Q: What does LAK ΔSCF on r2SCAN geometries give for a Zr atom (bonded to 7 O at 2.08 to 2.60 Å; 3.4 Å from the defect's centre; 2.9 Å into the orthorhombic Hf0.5Zr0.5O2 from the electrode's outer plane that the polarization points towards) at H on O's site (1.1 Å outside the electrode's outer plane that the polarization points towards) in a stack of orthorhombic Hf0.5Zr0.5O2 sandwiched between W(001) electrodes with 6.0 additional O atoms/nm² (remark: atoms' shifts narrowly missed their lab check; one small model of the interface; the stack has a lower, rebuilt form; includes a wider rearrangement of the stack; a final state screened by an electron from the metal, up to 1 eV under the poorly screened one; the oxide's binding energies are probably too high)?
A: The offset of the solid's Fermi-referenced Zr 3d binding energy from the vacuum-referenced Zr 3d ionization energy of gaseous ZrF4 is -9.58 eV.

Task: estimate the PBEsol ΔSCF on r2SCAN geometries result for a Zr atom (bonded to 6 O at 2.06 to 2.38 Å; 2.1 Å from the defect's centre; 2.8 Å into the orthorhombic Hf0.5Zr0.5O2 from the electrode's outer plane that the polarization points away from) at an O vacancy (3.8 Å into the orthorhombic Hf0.5Zr0.5O2 from the electrode's outer plane that the polarization points away from) in a stack of TiN(111)–orthorhombic Hf0.5Zr0.5O2–TiN(111) sandwich structure with its oxygen content raised by 5.6 atoms/nm² (remark: atoms' shifts narrowly missed their lab check; one small model of the interface; the oxide has a head-to-head domain wall; a final state screened by an electron from the metal, up to 1 eV under the poorly screened one; the oxide's binding energies are probably too high).
Answer: offset of the solid's Fermi-referenced Zr 3d binding energy from the vacuum-referenced Zr 3d ionization energy of gaseous ZrF4 -9.30 eV

Task: estimate the LAK ΔSCF on r2SCAN geometries result for the mean line of the regular Zr atoms 3 to 5.5 Å from the metal in the amorphous ZrO2 in a stack of amorphous ZrO2 film between (111)-oriented platinum electrodes (remark: one small model of the interface; the oxide's binding energies are probably too high).
Answer: offset of the solid's Fermi-referenced Zr 3d binding energy from the vacuum-referenced Zr 3d ionization energy of gaseous ZrF4 -9.58 eV

Q: What does LAK ΔSCF on r2SCAN geometries give for a Zr atom (bonded to 8 O at 2.10 to 2.53 Å; 3.2 Å from the defect's centre; 3.0 Å into the monoclinic ZrO2(010) from the electrode's outer plane) at H on O's site (2.0 Å into the monoclinic ZrO2(010) from the electrode's outer plane) in a stack of monoclinic ZrO2(010) sandwiched between TiN(001) electrodes with an excess of 5.5 O atoms/nm² (remark: atoms' shifts narrowly missed their lab check; one small model of the interface; includes a wider rearrangement of the stack; atoms move off their sites; a final state screened by an electron from the metal, up to 1 eV under the poorly screened one; the oxide's binding energies are probably too high)?
A: The offset of the solid's Fermi-referenced Zr 3d binding energy from the vacuum-referenced Zr 3d ionization energy of gaseous ZrF4 is -8.69 eV.